crystal  symmetry  case  method  remark  result
CoAl  P213  -  PBEsol+DMFT  -  largest local d moment surviving at long times in the paramagnet 0.224 μB; largest instantaneous d-shell moment m_inst 1.350 μB
geikielite (MgTiO₃)  -  -  PBEsol+DMFT  -  largest local d moment surviving at long times in the paramagnet 0.040 μB; largest instantaneous d-shell moment m_inst 1.168 μB
cubic Pt₃Rh  Pm-3m  -  PBEsol+DMFT  -  largest local d moment surviving at long times in the paramagnet 0.256 μB; largest instantaneous d-shell moment m_inst 1.297 μB; m*/m_band 1.100
CaMgVI6  P312  +2% biaxial strain in the (0001) plane, other dimensions held  PBEsol+DMFT  -  largest local d moment surviving at long times in the paramagnet 3.018 μB; largest instantaneous d-shell moment m_inst 3.099 μB
2-MnP₄  -  under biaxial strain of +2% in the (010) plane  PBEsol+DMFT  -  largest local d moment surviving at long times in the paramagnet 0.000 μB; largest instantaneous d-shell moment m_inst 1.683 μB
orthorhombic Cs₂AgAuTiS₄  C222  -  PBEsol+DMFT  -  largest local d moment surviving at long times in the paramagnet 0.000 μB; largest instantaneous d-shell moment m_inst 1.494 μB
orthorhombic Sc₂Ni₂Ge  Immm  under biaxial strain of +1% in the (010) plane  PBEsol+DMFT  -  largest local d moment surviving at long times in the paramagnet 0.028 μB; largest instantaneous d-shell moment m_inst 0.993 μB; m*/m_band 1.082
tetragonal Mn₂InAl  P4/mmm  same cell size and shape as Mn₂InGa  PBEsol+DMFT  -  largest local d moment surviving at long times in the paramagnet 2.679 μB; largest instantaneous d-shell moment m_inst 3.042 μB
tetragonal SrPd₂Si₂  I4/mmm  -  PBEsol+DMFT  -  largest local d moment surviving at long times in the paramagnet 0.013 μB; largest instantaneous d-shell moment m_inst 0.710 μB; m*/m_band 1.010
cubic Ru₂Si  Fm-3m  -  PBEsol+DMFT  -  largest local d moment surviving at long times in the paramagnet 0.184 μB; largest instantaneous d-shell moment m_inst 1.515 μB; m*/m_band 1.268
trigonal PtPdTe₄  P-3m1  -  PBEsol+DMFT  -  largest local d moment surviving at long times in the paramagnet 0.044 μB; largest instantaneous d-shell moment m_inst 0.824 μB; m*/m_band 1.012
rhombohedral Cu₂MoBr₆  R-3  -  PBEsol+DMFT  -  largest local d moment surviving at long times in the paramagnet 2.286 μB; largest instantaneous d-shell moment m_inst 2.701 μB
MoN  P63/mmc  -  PBEsol+DMFT  -  largest local d moment surviving at long times in the paramagnet 0.078 μB; largest instantaneous d-shell moment m_inst 1.668 μB; m*/m_band 1.111
orthorhombic CoGe₂  Pnnm  same cell size and shape as IrGe₂  PBEsol+DMFT  -  largest local d moment surviving at long times in the paramagnet 0.266 μB; largest instantaneous d-shell moment m_inst 1.373 μB; m*/m_band 1.411
orthorhombic Fe₆Ni₃SiGe₂  Imm2  -  PBEsol+DMFT  -  largest local d moment surviving at long times in the paramagnet 2.410 μB; largest instantaneous d-shell moment m_inst 2.649 μB
tetragonal CoNi₃Te₄O₄  I4mm  -  PBEsol+DMFT  -  largest local d moment surviving at long times in the paramagnet 1.721 μB; largest instantaneous d-shell moment m_inst 1.843 μB
Ti2PtNiGe2  P-4m2  -  PBEsol+DMFT  -  largest local d moment surviving at long times in the paramagnet 0.011 μB; largest instantaneous d-shell moment m_inst 1.591 μB
LaTi2Ga2  I4/mmm  -  PBEsol+DMFT  -  largest local d moment surviving at long times in the paramagnet 0.550 μB; largest instantaneous d-shell moment m_inst 1.713 μB; m*/m_band 1.440
L10 NiFe  P4/mmm  -  PBEsol+DMFT  -  largest local d moment surviving at long times in the paramagnet 2.243 μB; largest instantaneous d-shell moment m_inst 2.589 μB
cubic RbTcF₆  Fm-3m  -  PBEsol+DMFT  -  largest local d moment surviving at long times in the paramagnet 1.864 μB; largest instantaneous d-shell moment m_inst 2.195 μB
trigonal Co₂AlSi₂  P-3m1  -  PBEsol+DMFT  -  largest local d moment surviving at long times in the paramagnet 0.050 μB; largest instantaneous d-shell moment m_inst 1.284 μB; m*/m_band 1.184
cubic MnPt₇  Fm-3m  -  PBEsol+DMFT  not the ground state  largest local d moment surviving at long times in the paramagnet 4.176 μB; largest instantaneous d-shell moment m_inst 4.253 μB
CaFe2Al3  P4/mmm  +2.25% shear strain between [110] and [001]  PBEsol+DMFT  -  largest local d moment surviving at long times in the paramagnet 1.154 μB; largest instantaneous d-shell moment m_inst 1.982 μB; m*/m_band 2.499
B19 VPt  -  -  PBEsol+DMFT  -  largest local d moment surviving at long times in the paramagnet 0.454 μB; largest instantaneous d-shell moment m_inst 1.959 μB; m*/m_band 1.461
rhombohedral CrGeSTe  R-3m  -  PBEsol+DMFT  -  largest local d moment surviving at long times in the paramagnet 4.313 μB; largest instantaneous d-shell moment m_inst 4.398 μB
orthorhombic MoSiC₂  Pmn2₁  -  PBEsol+DMFT  -  largest local d moment surviving at long times in the paramagnet 0.278 μB; largest instantaneous d-shell moment m_inst 1.765 μB; m*/m_band 1.180
hexagonal Ni₃In  P6₃/mmc  [1-100] axis strained uniaxially by -1.6%  PBEsol+DMFT  -  largest local d moment surviving at long times in the paramagnet 0.184 μB; largest instantaneous d-shell moment m_inst 1.004 μB; m*/m_band 1.849
trigonal WRuAl  P3₁12  -  PBEsol+DMFT  -  largest local d moment surviving at long times in the paramagnet 0.083 μB; largest instantaneous d-shell moment m_inst 1.511 μB; m*/m_band 1.088
tetragonal Ti₂ZrZn₃  P4/mmm  -  PBEsol+DMFT  -  largest local d moment surviving at long times in the paramagnet 0.171 μB; largest instantaneous d-shell moment m_inst 1.741 μB; m*/m_band 1.199
tetragonal Sc₃NiZn₂  P4/mmm  -  PBEsol+DMFT  -  largest local d moment surviving at long times in the paramagnet 0.060 μB; largest instantaneous d-shell moment m_inst 1.020 μB; m*/m_band 1.045
hexagonal Ni₃Sn  P6₃/mmc  -  PBEsol+DMFT  -  largest local d moment surviving at long times in the paramagnet 0.088 μB; largest instantaneous d-shell moment m_inst 0.984 μB; m*/m_band 1.502
cubic TiIrCuGa  F-43m  -  PBEsol+DMFT  -  largest local d moment surviving at long times in the paramagnet 0.144 μB; largest instantaneous d-shell moment m_inst 1.563 μB; m*/m_band 1.088